Within HSE06 on r2SCAN geometries, a Ga atom (bonded to 5 O; 2.98 Å from the defect) at interstitial H (charge -1; as a hydroxyl; nearest metals Zn at 2.5 Å, Zn at 2.6 Å, Zn at 3.0 Å, Ga at 3.0 Å and Zn at 3.2 Å) in a-GaZnO (Ga:Zn = 1:1) (remark: such values missed their lab check; a learned potential made the glass; metals trap two of the electrons) is found to have a C_Q (e²qQ/h) of ⁷¹Ga of 22.0 MHz.

Within HSE06 on r2SCAN geometries, a Ga atom (neighbours O at 1.83, 1.84 and 1.95 Å; H at 1.52 Å; nearest metal In at 3.11 Å; 1.52 Å from the defect) at an O vacancy holding two H (charge 0; as two H on metals; the missing O was bonded to 2 In and 2 Ga; nearest metals Ga at 2.2 Å, In at 2.3 Å, In at 2.4 Å, Ga at 2.5 Å and In at 3.4 Å) in amorphous In-Ga-Zn oxide (In:Ga:Zn = 2:3:1) (remark: such values missed their lab check; a learned potential made the glass; the sign means little, as η is near 1) is found to have a C_Q (e²qQ/h) of ⁷¹Ga of 29.2 MHz and an electric field gradient asymmetry parameter of 0.88.